Simulation summary

tetragonal LaOCl (P4/nmm), (001) surface / r2SCAN / surface energy: 0.24 J/m²
Hg$_{27}$SeS$_{26}$ (F$\bar{4}$3m, No. 216), (1 1 0) facet / r2SCAN / surface energy: 0.23 J/m²
Pt$_{5}$Mn$_{2}$Ge (Pbam, No. 55), (2 0 1) facet / r2SCAN / surface energy: 1.47 J/m²
NiAs-type niobium(II) sulfide, (10$\bar{1}$1) facet / r2SCAN / surface energy: 0.97 J/m²
Ta$_{5}$Sr$_{2}$O$_{9}$ (P4/mmm, No. 123), (0 0 1) facet / r2SCAN / surface energy: 1.22 J/m²
Pt$_{3}$Sc$_{3}$Li$_{2}$ (P6$_{3}$/mcm, No. 193), (10$\bar{1}$0) facet / r2SCAN / surface energy: 1.18 J/m²
Sc$_{5}$Se$_{2}$ (C2/c, No. 15), (1 1 0) facet / r2SCAN / surface energy: 1.02 J/m²
Ru$_{2}$SrO$_{6}$ (P$\bar{3}$1m, No. 162), (10$\bar{1}$1) facet / r2SCAN / surface energy: 0.87 J/m²